[r2SCAN meta-GGA] SbP5O14 (space group Pnma, orthorhombic): electrons per atom (filled shells, Sb 5s) = 1.8, band centre from the valence band top (filled shells, Sb 5s) = -4.80 eV, electrons per atom (filled shells, Sb 5p) = 1.1, band centre from the valence band top (filled shells, Sb 5p) = -5.28 eV, electrons per atom (filled shells, P 3p) = 1.1, band centre from the valence band top (filled shells, P 3p) = -6.13 eV
[r²SCAN+rVV10] PbIn2Te2Se2 (space group Cccm): electrons per atom (filled shells, Te 5s) = 1.7, band centre from the valence band top (filled shells, Te 5s) = -10.38 eV, electrons per atom (filled shells, Te 5p) = 4.3, band centre from the valence band top (filled shells, Te 5p) = -1.81 eV, electrons per atom (filled shells, Se 4p) = 4.6, band centre from the valence band top (filled shells, Se 4p) = -1.94 eV
[r²SCAN+U] AlFeLa2O6 (space group R-3, rhombohedral): electrons per atom (filled shells, La 5d) = 1.2, band centre from the valence band top (filled shells, La 5d) = -2.81 eV, electrons per atom (filled shells, La 4f) = 0.2, band centre from the valence band top (filled shells, La 4f) = -1.93 eV, electrons per atom (filled shells, Fe 3d) = 5.6, band centre from the valence band top (filled shells, Fe 3d) = -5.53 eV
[r2SCAN meta-GGA] SnAgLi2 (space group F-43m, cubic): electrons per atom (filled shells, Ag 4d) = 9.8, band centre from the Fermi level (filled shells, Ag 4d) = -5.09 eV, electrons per atom (filled shells, Sn 5s) = 1.6, band centre from the Fermi level (filled shells, Sn 5s) = -7.47 eV, electrons per atom (filled shells, Sn 5p) = 3.7, band centre from the Fermi level (filled shells, Sn 5p) = -2.21 eV
[r2SCAN meta-GGA] Sn2TiZr3 (space group Ibam, orthorhombic): electrons per atom (filled shells, Sn 5p) = 3.1, band centre from the Fermi level (filled shells, Sn 5p) = -2.59 eV
[r2SCAN meta-GGA] Pr4NS3Cl3 (space group P63mc): electrons per atom (filled shells, Pr 5d) = 1.6, band centre from the valence band top (filled shells, Pr 5d) = -2.59 eV, electrons per atom (filled shells, N 2p) = 4.0, band centre from the valence band top (filled shells, N 2p) = -0.94 eV, electrons per atom (filled shells, S 3p) = 4.8, band centre from the valence band top (filled shells, S 3p) = -1.36 eV
[r2SCAN meta-GGA] GaAu3Si (space group Cmcm, orthorhombic): electrons per atom (filled shells, Si 3p) = 3.0, band centre from the Fermi level (filled shells, Si 3p) = -3.54 eV
[r2SCAN meta-GGA] MnLaC2 (space group Amm2, orthorhombic): electrons per atom (filled shells, C 2p) = 3.2, band centre from the Fermi level (filled shells, C 2p) = -4.55 eV
[r2SCAN meta-GGA] SnErGe (space group Cmcm, orthorhombic): electrons per atom (filled shells, Er 5d) = 2.2, band centre from the Fermi level (filled shells, Er 5d) = -2.39 eV, electrons per atom (filled shells, Sn 5s) = 1.4, band centre from the Fermi level (filled shells, Sn 5s) = -7.28 eV, electrons per atom (filled shells, Sn 5p) = 2.6, band centre from the Fermi level (filled shells, Sn 5p) = -2.87 eV
[r²SCAN+rVV10] Cs2CaCl4 (space group I4/mmm): electrons per atom (filled shells, Cs 5p) = 6.0, band centre from the valence band top (filled shells, Cs 5p) = -5.87 eV, electrons per atom (filled shells, Cl 3p) = 5.8, band centre from the valence band top (filled shells, Cl 3p) = -0.79 eV
[r²SCAN+rVV10] CuC12N4H8Br2 (space group P-1, triclinic): electrons per atom (filled shells, Cu 3d) = 9.4, band centre from the valence band top (filled shells, Cu 3d) = -2.19 eV, electrons per atom (filled shells, C 2p) = 2.6, band centre from the valence band top (filled shells, C 2p) = -5.74 eV, electrons per atom (filled shells, N 2p) = 3.4, band centre from the valence band top (filled shells, N 2p) = -4.60 eV
[r2SCAN meta-GGA] Th3P4-type Nd3S4: electrons per atom (filled shells, Nd 5d) = 2.0, electrons per atom (filled shells, S 3p) = 4.7, band centre from the Fermi level (filled shells, S 3p) = -4.79 eV
[r2SCAN meta-GGA] Ga2Ir2Si (space group P-3m1, trigonal): electrons per atom (filled shells, Ir 5d) = 8.1, band centre from the Fermi level (filled shells, Ir 5d) = -3.38 eV, electrons per atom (filled shells, Ga 4s) = 1.0, band centre from the Fermi level (filled shells, Ga 4s) = -7.59 eV, electrons per atom (filled shells, Ga 4p) = 2.1, band centre from the Fermi level (filled shells, Ga 4p) = -4.36 eV
[r2SCAN meta-GGA] InPd4Ba2As3 (space group P-4m2, tetragonal): electrons per atom (filled shells, In 5p) = 2.0, electrons per atom (filled shells, As 4s) = 1.7, band centre from the Fermi level (filled shells, As 4s) = -11.07 eV, electrons per atom (filled shells, As 4p) = 3.9, band centre from the Fermi level (filled shells, As 4p) = -3.23 eV
[r²SCAN+rVV10] Ni2SbTe (space group P-3m1, trigonal): electrons per atom (filled shells, Te 5s) = 1.9, band centre from the Fermi level (filled shells, Te 5s) = -11.46 eV, electrons per atom (filled shells, Te 5p) = 4.2, band centre from the Fermi level (filled shells, Te 5p) = -3.14 eV
[r²SCAN+rVV10] C8H14O4 (space group P1, triclinic): electrons per atom (filled shells, C 2p) = 2.8, band centre from the valence band top (filled shells, C 2p) = -4.03 eV, electrons per atom (filled shells, H 1s) = 0.6, band centre from the valence band top (filled shells, H 1s) = -4.43 eV, electrons per atom (filled shells, O 2p) = 4.7, band centre from the valence band top (filled shells, O 2p) = -3.27 eV
[r²SCAN+U+rVV10] MnOHCl (space group Pnma, orthorhombic): electrons per atom (filled shells, Cl 3p) = 5.6, band centre from the valence band top (filled shells, Cl 3p) = -2.99 eV
[r²SCAN+U] Pu2InCsCl8 (space group P2/m, monoclinic): electrons per atom (filled shells, Cs 5p) = 6.0, band centre from the valence band top (filled shells, Cs 5p) = -7.18 eV, electrons per atom (filled shells, In 5s) = 1.9, band centre from the valence band top (filled shells, In 5s) = -2.08 eV, electrons per atom (filled shells, In 5p) = 0.6, electrons per atom (filled shells, Pu 6d) = 1.7
[r2SCAN meta-GGA] Ag2La2Sr (space group Cmcm, orthorhombic): electrons per atom (filled shells, La 5d) = 2.5, band centre from the Fermi level (filled shells, La 5d) = -1.19 eV, electrons per atom (filled shells, La 4f) = 0.1, band centre from the Fermi level (filled shells, La 4f) = -1.21 eV, electrons per atom (filled shells, Ag 4d) = 9.8, band centre from the Fermi level (filled shells, Ag 4d) = -5.01 eV
[r²SCAN+rVV10] InBaK2As2 (space group Pmc2_1, orthorhombic): electrons per atom (filled shells, K 3p) = 6.0, band centre from the Fermi level (filled shells, K 3p) = -15.66 eV, electrons per atom (filled shells, Ba 5p) = 6.0, band centre from the Fermi level (filled shells, Ba 5p) = -13.77 eV, electrons per atom (filled shells, In 5s) = 1.3, band centre from the Fermi level (filled shells, In 5s) = -5.65 eV
[r²SCAN+rVV10] Ge2SiF8 (space group C2/m, monoclinic): electrons per atom (filled shells, F 2p) = 5.6, band centre from the valence band top (filled shells, F 2p) = -3.86 eV
[r2SCAN meta-GGA] WAlGe (space group Fdd2): electrons per atom (filled shells, Ge 4p) = 2.8, band centre from the Fermi level (filled shells, Ge 4p) = -4.46 eV
[r2SCAN meta-GGA] Y2BiWO8 (space group Cmmm): electrons per atom (filled shells, W 5d) = 3.0, band centre from the Fermi level (filled shells, W 5d) = -4.92 eV, electrons per atom (filled shells, O 2p) = 4.9, band centre from the Fermi level (filled shells, O 2p) = -2.92 eV
[r²SCAN+rVV10] C3H10Br3NSn (space group P2_1, monoclinic): electrons per atom (filled shells, Sn 5p) = 1.3, band centre from the valence band top (filled shells, Sn 5p) = -2.55 eV, electrons per atom (filled shells, C 2p) = 3.1, band centre from the valence band top (filled shells, C 2p) = -5.71 eV, electrons per atom (filled shells, Br 4p) = 5.5, band centre from the valence band top (filled shells, Br 4p) = -1.98 eV